Calculated properties

Formula  Space group  Theory  Remark  Alloy formation enthalpy from the R3c parent compounds LiTaSe3 and LiNbSe3 [meV/atom]
Li2TaNbSe6 (lithium tantalum niobium selenide)  R3, #146  LAK  doubtful: it includes the strain energy of another functional's geometry  -0.121